| Compound | Symmetry | System | Functional | Remark | Result |
|---|---|---|---|---|---|
| orthorhombic Hf0.5Zr0.5O2(100) film on an amorphous SiO2 substrate | - | Zr atom (bonded to 1 H at 1.88 Å and 8 O at 2.11 to 2.62 Å; bonded to the added H; 4.0 Å into the orthorhombic Hf0.5Zr0.5O2 from the interface) at interstitial H (charge -1; 4.2 Å into the orthorhombic Hf0.5Zr0.5O2 from the interface) in a stack | PBEsol ΔSCF on HSE06 geometries | atoms' shifts narrowly missed their lab check; one small model of the interface; the alloy is an ordered stand-in | Zr 3d CLS referenced to the mean line inside the orthorhombic Hf0.5Zr0.5O2 without the defect -0.41 eV; Zr 3d initial-state shift relative to the mean line in orthorhombic-phase Hf0.5Zr0.5O2 without the defect -0.22 eV; final-state (screening) component of the Zr 3d binding-energy shift with respect to the mean peak position inside the orthorhombic Hf0.5Zr0.5O2 without the defect -0.19 eV |
| α-Al2O3 | R-3c | Ga on Al's site next to Zr on Al's site, charge -1, atom: Zr with 6 O at 2.05 to 2.18 Å and 1 Ga at 2.52 Å, part of the defect | r2SCAN ΔSCF | such values missed their lab check, which had only other elements | Zr 3d core-level binding energy shift relative to substitutional Zr on the Al site in charge state +1 -3.38 eV; initial-state Zr 3d binding-energy shift with respect to the Zr_Al defect with charge +1 -2.84 eV; final-state contribution to the Zr 3d core-level shift relative to Zr on the Al site in charge state +1 -0.54 eV |
| o-phase Hf0.5Zr0.5O2 MIM stack with TiN(111) as both electrodes | - | Zr atom (bonded to 5 O at 2.17 to 2.34 Å; bonded to the added O; 2.5 Å into the orthorhombic Hf0.5Zr0.5O2 from the electrode's outer plane that the polarization points towards) at interstitial O (1.4 Å outside the electrode's outer plane that the polarization points towards) in a stack | PBEsol ΔSCF on r2SCAN geometries | atoms' shifts narrowly missed their lab check; one small model of the interface; the stack's own moments are left out; without the defect, a final state screened by an electron from the metal, up to 1 eV under the poorly screened one; a final state screened by an electron from the metal, up to 1 eV under the poorly screened one | defect-induced shift in the Zr 3d binding energy of the same atom 0.30 eV; initial-state contribution to the Zr 3d core-level shift relative to the same atom without the defect 0.27 eV; ΔE_B^final(Zr 3d), screening term only, vs. the same atom without the defect 0.03 eV |
| all-amorphous ZrO2-on-Al2O3 stack | - | Zr atom (bonded to 6 O at 2.08 to 2.22 Å and 1 H at 2.15 Å; bonded to the added H; 4.8 Å into the amorphous ZrO2 from the interface) at interstitial H (charge -1; 4.0 Å into the amorphous ZrO2 from the interface) in a stack | PBEsol ΔSCF on HSE06 geometries | atoms' shifts narrowly missed their lab check; one small model of the interface; includes a wider rearrangement of the stack | Zr 3d XPS peak shift toward higher binding energy from the average position inside the amorphous ZrO2 before the defect is introduced -0.21 eV; Zr 3d initial-state shift with respect to the average binding energy in the interior of the amorphous ZrO2 without the defect -0.11 eV; total minus initial-state Zr 3d BE shift, both measured from the mean line inside the amorphous ZrO2 with the defect absent -0.10 eV |